## AlN(101̄0) with one NH₂ on each surface Al atom and one H on each surface N atom, surface Al atom (bonded to 3 N, and to F of the adsorbate; 1.8 Å below the adsorbate-free surface's top heavy atom) beside reacted WF6 (split into F5H2NW (with NH2 from the slab, on N) and F (on Al)), surface coverage 1.08 nm⁻²
r²SCAN on r²SCAN+rVV10 geometries results
remark: other products may be lower
Bader charge of Al (ground state): 2.43 e
Bader charge of Al (with the core hole, counting its charge): 2.80 e